Calculated properties

compound  system  functional  remark  result
non-crystalline SiCN hydrogenated to 39 at.% H (cell formula Si36N22C28H54)  reaction Si-H + H2S → Si-SH + H2 of one molecule with one Si-H bond, at one 1.49 Å bond picked as typical, with the attacked Si bonded to H at 1.49, N at 1.73, N at 1.78 and C at 1.95 Å, and the leaving H to 1 Si, with the molecule beside it, before it reacts  r2SCAN+rVV10  the glass is a bond-switching model  d(Si–H) between the attacked and leaving atoms 1.49 Å; Si(attacked)–S(molecule) distance 6.31 Å; separation of the migrating hydrogen from the molecule-derived sulfur 1.35 Å; interatomic distance from the departing H to the transferring H 4.38 Å
hydrogenated amorphous silicon nitride (SiN:H) with 20% H (modelled as Si44N62H26)  reaction Si-H + H2O → Si-OH + H2 of one molecule with one Si-H bond, at one 1.47 Å bond picked as typical, with the attacked Si bonded to 1 H and 3 N, and the leaving H to 1 Si, with the molecule beside it, before it reacts  r2SCAN+rVV10  the glass is a bond-switching model  d(Si–H) between the attacked and leaving atoms 1.47 Å; Si(attacked)–O(molecule) distance 3.45 Å; separation of the migrating hydrogen from the molecule-derived oxygen 0.98 Å; interatomic distance from the departing H to the transferring H 3.57 Å
hydrogenated amorphous silicon carbide (a-SiC:H, 42 at.% H, Si40C44H60 cell)  reaction Si-H + H2 → Si-H + H2 of one molecule with one Si-H bond, at one 1.5 Å bond picked for a low product, with the attacked Si bonded to 1 H and 3 C, and the leaving H to 1 Si, with the molecule beside it, before it reacts  r2SCAN+rVV10  the glass is a bond-switching model  d(Si–H) between the attacked and leaving atoms 1.50 Å; Si–H distance (attacked atom to the molecule's attacking atom) 3.56 Å; H–H separation between the attacking and transferring atoms of the molecule 0.75 Å; interatomic distance from the departing H to the transferring H 2.40 Å
hydrogenated amorphous silicon, with 10% H (modelled as H12Si108)  reaction Si-H + H2 → Si-H + H2 of one molecule with one Si-H bond, at one 1.5 Å bond picked for a low product, with the attacked Si bonded to 1 H and 3 Si, and the leaving H to 1 Si, with the molecule beside it, before it reacts  r2SCAN+rVV10  a learned potential made the glass  d(Si–H) between the attacked and leaving atoms 1.50 Å; Si–H distance (attacked atom to the molecule's attacking atom) 3.86 Å; H–H separation between the attacking and transferring atoms of the molecule 0.75 Å; interatomic distance from the departing H to the transferring H 2.55 Å